First-principles data

GGA-PBEsol run on Pb2MgSeTe2 [I4/mmm, no. 139] finished: formation energy = -0.54 eV per atom